Computed values

[WO2(C6H4O2)2]²⁻ dissolved in water, distorted octahedral, singlet, ligand bound by 4 phenolic O; ligand, in any protonation state: catecholate / ωB97M-V/SMD//B3LYP-D4 with no outer waters / lowest Wiberg bond order from W to the ligand's phenolic O 0.40 / highest Wiberg bond order from W to the ligand's phenolic O 0.63 / W–oxo bond order (Wiberg) 1.54